Computed values

- SiH2Br2* → SiH2Br* + Br* on Si-terminated ZrSi2(021) (c < a < b): optB88-vdW//rev-vdW-DF2 (remark: the same calculation in rev-vdW-DF2 missed its lab check; the saddle is mainly another motion than the bond's breaking) Ea from the adsorbed reactant 0.25 eV, apparent activation energy relative to the gas-phase reactant -0.33 eV
- reaction Zr(CH3NCH2)(N(CH3)2)* → Zr(N(CH3)2)* + CH3NCH2* on Al-terminated D023-ZrAl3(110): RPBE//rev-vdW-DF2 Ea from the adsorbed reactant 1.01 eV
- hydrogen loss from adsorbed SiH3CH3 (SiH3CH3* → SiH2CH3* + H*) on the Si/Ti-terminated C54-TiSi2(131) slab with bulk axes a < b < c: RPBE//rev-vdW-DF2 Ea from the adsorbed reactant 0.08 eV, apparent activation energy relative to the gas-phase reactant -0.31 eV
- the reaction PF2* → PF* + F* on Si-terminated Mo5Si3(110): rev-vdW-DF2 (remark: this method missed its lab check) Ea from the adsorbed reactant 0.81 eV
- Al(C2H5)Cl2(ads) → AlCl2(ads) + C2H5(ads) on mixed-terminated (Al/Ru) RuAl(110): RPBE//rev-vdW-DF2 Ea from the adsorbed reactant 0.38 eV, apparent activation energy relative to the gas-phase reactant -0.68 eV
- reaction Ru(CH2CHCHCH2)(PhEt)* → Ru(CH2CHCCH2)(PhEt)* + H* on Ru(10-15) precovered with 1.2 PhEt per nm², 1.69 nm² cell, PhEt: ethylbenzene: rev-vdW-DF2 (remark: this method missed its lab check on clean surfaces' barriers; an adsorbate's ring lies on the surface, and has nearly left its metal) Ea from the adsorbed reactant 0.68 eV
- the reaction AlH(CH3)Cl* → Al(CH3)Cl* + H* on Al-terminated NiAl(100): optB88-vdW//rev-vdW-DF2 (remark: the same calculation in rev-vdW-DF2 missed its lab check) Ea from the adsorbed reactant 0.34 eV, apparent activation energy relative to the gas-phase reactant -2.22 eV
- reaction TaHCp2* → TaCp2* + H* on N-terminated ε-TaN(10-11): rev-vdW-DF2 (remark: this method missed its lab check; an adsorbate's ring lies on the surface, and has nearly left its metal) Ea from the adsorbed reactant 0.48 eV
- reaction Rh(EtCp)(cod)* → Rh(cod)* + (EtCp)* on Rh(211) precovered with 7.9 O per nm², 1.78 nm² cell, cod: 1,5-cyclooctadiene: optB88-vdW//rev-vdW-DF2 (remark: the same calculation in rev-vdW-DF2 missed its lab check on clean surfaces' barriers) Ea from the adsorbed reactant 0.99 eV
- CH3OH* → CH3* + OH* over Mo(110) precovered with acetylacetonate at 2.3 nm⁻², 1.75 nm² cell, acac: acetylacetonate: optB88-vdW//rev-vdW-DF2 (remark: the same calculation in rev-vdW-DF2 missed its lab check on clean surfaces' barriers; the layer has a lower arrangement that the search missed; the barrier may be too low, as DFT didn't follow the whole path) Ea from the adsorbed reactant 1.14 eV, apparent activation energy relative to the gas-phase reactant 0.33 eV
- surface reaction SiH2Cl2* → SiH2Cl* + Cl* on the (100) face of δ-Ni2Si (lattice axes ordered b < a < c) with Ni termination and 22.9 preadsorbed Ni per nm², simulation cell of 1.05 nm² in the surface plane: optB88-vdW//rev-vdW-DF2 (remark: the same calculation in rev-vdW-DF2 missed its lab check on clean surfaces' barriers; an adsorbed state may be short-lived; it may split as it lands; the path may rise further; only an estimate, as no saddle converged; further bonds break past the saddle) Ea from the adsorbed reactant 0.04 eV
- reaction Ir(EtCp)(cod)* → Ir(EtCp)* + cod* on Ir(111) precovered with 3.7 CO per nm², 1.61 nm² cell, cod: 1,5-cyclooctadiene: r2SCAN+rVV10//rev-vdW-DF2 (remark: the same calculation in rev-vdW-DF2 missed its lab check on clean surfaces' barriers; the barrier may be too high, as the path starts above the reactants' lowest state; a lower path, on which other bonds change too, may exist; DFT didn't follow the whole path) Ea from the adsorbed reactant 1.80 eV, apparent activation energy relative to the gas-phase reactant -0.01 eV
- the reaction CH2C(OH)CHCO* → CH2C(O)CHCO* + H* on Pt(111): RPBE//rev-vdW-DF2 Ea from the adsorbed reactant 0.63 eV, apparent activation energy relative to the gas-phase reactant -0.79 eV
- the reaction CH3NCH* → CH3N* + CH* on Al/Cu-terminated θ-CuAl2(101): rev-vdW-DF2 (remark: this method missed its lab check; a lower path, on which other bonds change too, may exist) Ea from the adsorbed reactant 1.63 eV
- surface reaction cyclo[CH(SiCl)CHCHCHCH](ads) → Cp(ads) + SiCl(ads) on Si-terminated HfSi(210) (b < c < a setting): optB88-vdW//rev-vdW-DF2 (remark: the same calculation in rev-vdW-DF2 missed its lab check; the saddle has no imaginary mode on a rigid slab) Ea from the adsorbed reactant 0.63 eV
- CH3CCH* → CH3CC* + H* on Si/Ti-terminated Ti5Si3(0001): optB88-vdW//rev-vdW-DF2 (remark: the same calculation in rev-vdW-DF2 missed its lab check; the program warned about an electronic state) Ea from the adsorbed reactant 1.19 eV, apparent activation energy relative to the gas-phase reactant -2.99 eV
- reaction cyclo[C(CHCH3)CHCHCHCH]* → cyclo[C(CHCH2)CHCHCHCH]* + H* on Al-terminated Ni2Al3(10-11): RPBE//rev-vdW-DF2 Ea from the adsorbed reactant 1.25 eV, apparent activation energy relative to the gas-phase reactant -0.31 eV
- the reaction CH2N* → CH2* + N* on Co/Si-terminated CoSi2(110): r2SCAN+rVV10//rev-vdW-DF2 (remark: the same calculation in rev-vdW-DF2 missed its lab check) Ea from the adsorbed reactant 1.18 eV
- dissociation of adsorbed Si(CH3)3(N(C(CH3)(NCH3))(CH3)) into adsorbed Me-amd and adsorbed Si(CH3)3 on Co(0001), Me-amd: N,N'-dimethylacetamidinate: RPBE//rev-vdW-DF2 (remark: the reactant is unbound in this method, so this means little) Ea from the adsorbed reactant 1.21 eV
- the reaction W(CH3)6* → W(CH3)5* + CH3* on Si-terminated tetragonal WSi2(112) precovered with 4.8 CH3 per nm², 1.24 nm² cell: optB88-vdW//rev-vdW-DF2 (remark: the same calculation in rev-vdW-DF2 missed its lab check on clean surfaces' barriers; the layer rearranges into a higher form than its reference, and a lower one may exist) Ea from the adsorbed reactant 1.07 eV, apparent activation energy relative to the gas-phase reactant 0.57 eV, coverage-induced shift of the transition-state energy from its clean-surface value, both relative to the gas phase 1.13 eV
- Hf(NH)F3* → HfNF3* + H* on Hf/N-terminated HfN(100): rev-vdW-DF2 (remark: this method missed its lab check; the barrier may be too low, as DFT didn't follow the whole path) Ea from the adsorbed reactant 1.53 eV
- reaction dmap* → CH3N(CH3)CH2C(CH3)O* + H* on Al/Cu-terminated η2-CuAl(001) (axes b < c < a), dmap: 1-dimethylamino-2-propoxide: rev-vdW-DF2 (remark: this method missed its lab check) Ea from the adsorbed reactant 1.62 eV
- bond scission in Mo(NH3)(PF3)3* to give Mo(NH3)(PF3)2* and PF3* on a β-Mo2N(001) slab terminated by Mo and N atoms: rev-vdW-DF2 (remark: this method missed its lab check; a lower path, on which other bonds change too, may exist; only an estimate, as no saddle converged) Ea from the adsorbed reactant 0.48 eV
- decomposition of SiH3CH3* to CH3* + SiH3* on t-MoSi2(112) with Si termination and a precoverage of 12.1 O/nm², simulation cell of 1.24 nm² in the surface plane: rev-vdW-DF2 (remark: this method missed its lab check on clean surfaces' barriers; the surface itself rearranges; the layer has a lower arrangement that the search missed; may include a further rebuilding of the surface; only an estimate, as no saddle converged) Ea from the adsorbed reactant 1.32 eV